## free-standing 2H-MoTe2 monolayer with an adsorbed Os atom
r2SCAN+rVV10 results
remark: the same atoms are lower as another defect; not checked against measurements
binding energy of the free neutral atom to the sheet (positive if bound): 2.88 eV